Simulation summary

At the r2SCAN + transition-state theory with r2SCAN vibrations level, the palladium silicide Pd$_{2}$Si (P$\bar{6}$2m) (0.2 at.% Pd-rich) (remark: this method missed its lab check on diffusion in compounds; the vibrations may not be converged with the k-points; may not be converged with the cell's size; the crystal distorts easily, so it may depend on the cell; may be far off, as the crystal is nearly unstable; a lower path may exist) shows a common logarithm of the c-axis net-transport diffusivity (not the tracer value) of whole formula units in cm²/s at 100 °C of -14.2, a common logarithm of the c-axis net-transport diffusivity (not the tracer value) of whole formula units in cm²/s at 300 °C of -10.8, a common logarithm of the c-axis net-transport diffusivity (not the tracer value) of whole formula units in cm²/s at 400 °C of -9.9 and a pre-exponential factor of the net-transport (non-tracer) diffusion coefficient of whole formula units along the c axis of 2e-05 cm²/s. At the r2SCAN + transition-state theory with r2SCAN vibrations level, the cobalt silicide CoSi$_{2}$ (Fm$\bar{3}$m) (at stoichiometry) (remark: this method missed its lab check on diffusion in compounds; the vibrations may not be converged with the k-points; a lower path may exist) shows a log10 of the mass-transport (not tracer) diffusion coefficient of whole formula units in cm²/s at 100 °C of -54.2, a log10 of the mass-transport (not tracer) diffusion coefficient of whole formula units in cm²/s at 300 °C of -36.3, a log10 of the mass-transport (not tracer) diffusion coefficient of whole formula units in cm²/s at 400 °C of -31.3 and a pre-exponential factor of the net-transport (non-tracer) diffusion coefficient of whole formula units of 0.002 cm²/s.